DFT results

formula & space group & theory & remark & result \\
\hline
CsRaSn4 & F-43m & r2SCAN meta-GGA & - & density 6.70 g/cm³; energy above competing phases 143 meV/atom; cohesive energy 2.85 eV/atom; states at Fermi level 0.59 per eV per atom \\
monoclinic Cr3O12RbTl2 & C2/m & r2SCAN+rVV10 & - & lowest optical vibration at Γ 3 cm⁻¹; highest vibration at Γ, with the longitudinal shift 1027 cm⁻¹ \\
rhombohedral Li3NiP2Sr & R3m & r2SCAN meta-GGA & the magnetic order is undecided & largest atomic moment 0.22 μB; magnetisation 0.03 T; size of the spin polarisation at Fermi level 48 %; lead of parallel spins over the best other order -0.1 meV per magnetic atom \\
monoclinic Lu2O7Si2 & C2/m & r2SCAN meta-GGA & - & highest zone-centre line's slope with pressure 4.97 cm⁻¹ per GPa; highest zone-centre line's Grüneisen parameter 0.70; slope with pressure of the highest Raman-active line 6.74 cm⁻¹ per GPa; least Grüneisen parameter of a zone-centre line above 50 cm⁻¹ -2.04; bulk modulus under hydrostatic pressure 157 GPa; highest vibration at Γ, without the longitudinal shift 1106 cm⁻¹ \\